[DFT-PBEsol] Au6Fe2Li [C2/m], fixed Fe2Au6Cu cell: computed band gap = 0.00 eV
[hybrid DFT (HSE06)] Al7As2P5 [R3m]: computed band gap = 1.92 eV
[LAK] CsHg4KNa2P4 [I4mm]: computed band gap = 0.00 eV
[hybrid DFT (HSE06)] C5Ti2WZr2 [R-3m], R-3m-type order, 0% pairs of dissimilar atoms: computed band gap = 0.00 eV
[hybrid DFT (HSE06)] Pb6S5Se [C2/m], +1.6% uniaxial strain along [100], other dimensions held: computed band gap = 0.84 eV
[rev-vdW-DF2] CaLaTe4Y2 [P2/m]: computed band gap = 0.00 eV
[DD-r²SCANH] AgScSe2 [P3m1]: computed band gap = 2.10 eV
[hybrid DFT (HSE06)] AuCdF5 [P-1]: computed band gap = 4.19 eV
[DFT-PBEsol] tetragonal O4SrW: computed band gap = 4.38 eV
[DFT (r2SCAN)] CPb3 [Cmme]: computed band gap = 0.00 eV
[DD-r²SCANH] LaNaO6Ti2 [R3]: computed band gap = 4.05 eV
[DFT (r2SCAN)] BiKMg2RbSb [Aem2]: computed band gap = 1.27 eV
[LAK] GaTa2 [I4/mmm]: computed band gap = 0.00 eV
[hybrid DFT (HSE06)] AuIn2SnBi [P3m1], -1.5% biaxial strain in the (0001) plane: computed band gap = 0.00 eV
[r²SCAN+rVV10] CrPt6Ru2 [C2/m], fixed CrRu2Rh6 cell: computed band gap = 0.00 eV
[r²SCAN+D4] Al2Ca2Te5 [P-3m1], (0001) in-plane biaxial strain of -1.6%: computed band gap = 0.94 eV